compound; symmetry; system; functional; remark; result
Y3In4; R-3; Cd substituting for In (8-fold site), 1 in 16; mBEEF; -; density of states within about 0.4 eV of the Fermi level 0.615 states/eV per atom
LaPt2Zn3; P6/mmm; Ag substituting for Zn, 1 in 18; r2SCAN meta-GGA; -; density of states within about 0.4 eV of the Fermi level 0.435 states/eV per atom
Sr7Ca3; P-1; Ba substituting for Sr (site 2 of 4), 1 in 21; GAM; -; density of states within about 0.4 eV of the Fermi level 1.248 states/eV per atom
tetragonal SnGe; #115; Si substituting for Sn (site 1 of 2), site fraction 1/16; r2SCAN meta-GGA; -; density of states within about 0.4 eV of the Fermi level 0.090 states/eV per atom
Y2CoNi3Si4; P-4m2; -; DFT (PBEsol); doubtful: the average over energy may be far from the value at the Fermi level itself, and can even change the other way; density of states within about 0.4 eV of the Fermi level 0.540 states/eV per atom
tetragonal NiAu3; #123; Li substituting for Au (next to 12 Au), site fraction 1/24; DFT (PBEsol); -; density of states within about 0.4 eV of the Fermi level 0.894 states/eV per atom
cubic Cs2OsCl6; #225; -; r2SCAN meta-GGA; -; "density of states within about 0.4 eV of the Fermi level 0.443 states/eV per atom; spin polarisation near the Fermi level -99.96 %; largest spin moment on one atom 1.528 μB"
RuInO4; P2/c; -; optB88-vdW; not the ground state; "density of states within about 0.4 eV of the Fermi level 0.655 states/eV per atom; spin polarisation near the Fermi level 4.31 %; largest spin moment on one atom 0.913 μB"
cubic TiAl12; #204; -; MS1; -; density of states within about 0.4 eV of the Fermi level 0.519 states/eV per atom
Nb3Ir; Pm-3n; Zr substituting for Ir, 1 in 8; r2SCAN+SOC; -; density of states within about 0.4 eV of the Fermi level 0.740 states/eV per atom
cubic Fe3Ge; #225; Be substituting for Fe (next to 4 Fe and 4 Ge), site fraction 1/24; r2SCAN meta-GGA; -; "density of states within about 0.4 eV of the Fermi level 0.681 states/eV per atom; spin polarisation near the Fermi level -45.74 %; net spin moment of the cell 55.29 μB; largest spin moment on one atom 2.736 μB"
tetragonal YScAg4; #123; Zr substituting for Y, site fraction 1/4; r2SCAN+SOC; -; density of states within about 0.4 eV of the Fermi level 0.395 states/eV per atom
rhombohedral Ti8C5; #166; Ta substituting for Ti (3-fold site), site fraction 1/16; DFT-LDA; -; density of states within about 0.4 eV of the Fermi level 0.476 states/eV per atom
cubic Sr3Ta4O12; #204; -; r2SCAN+SOC; doubtful; density of states within about 0.4 eV of the Fermi level 0.166 states/eV per atom
MgY2CoC; P4/mmm; -; HISS; -; "density of states within about 0.4 eV of the Fermi level 0.401 states/eV per atom; shear modulus (Hill average) 55.08 GPa; Young's modulus (Hill average) 139.4 GPa; elastic constant C11 193.9 GPa; elastic constant C12 21.77 GPa; elastic constant C13 43.97 GPa"
orthorhombic LaAu3Al3; #59; -; HSE06 hybrid DFT; -; density of states within about 0.4 eV of the Fermi level 0.344 states/eV per atom